DFT results

DD-PBE0 on HSE06 geometries run on baddeleyite (ZrO2), Ti_{Zr}-Sc_{Zr} pair, defect charge 0, electron spin 1/2, point symmetry ~C1 (remark: a lower, rearranged state exists) finished: net spin magnetization summed over all O sites = 1.04 electrons, net spin magnetization summed over all Sc sites = -0.01 electrons, net spin magnetization summed over all Ti sites = 0.00 electrons, net spin magnetization summed over all Zr sites = -0.03 electrons
DFT-HSE06 run on rutile TiO2 (P42/mnm), Ru on Ti's site, charge +3, spin 1/2, about Cs symmetry finished: net spin magnetization summed over all O sites = 0.21 electrons, net spin magnetization summed over all Ru sites = 0.75 electrons, net spin magnetization summed over all Ti sites = 0.04 electrons